| compound | system | functional | remark | core-level Cu 2p3/2 binding energy (from the Fermi level, calibrated to one measured line) [eV] | core-level Cu 2p3/2 binding-energy shift (relative to the substrate's own line) [eV] | initial-state part of the Cu 2p3/2 shift (relative to the substrate's own line) [eV] | final-state (screening) part of the Cu 2p3/2 shift (relative to the substrate's own line) [eV] |
|---|---|---|---|---|---|---|---|
| bare Cu(111) | surface Cu atom (bonded to 9 Cu, and to S of the adsorbate; 0.1 Å above the adsorbate-free surface's top heavy atom; one of 2 alike) beside intact adsorbed Et2S, coverage 1.14 per nm² | r²SCAN ΔSCF on r²SCAN+rVV10 geometries | its lab check passed, but had no case like this | 932.82 | 0.01 | 0.03 | -0.02 |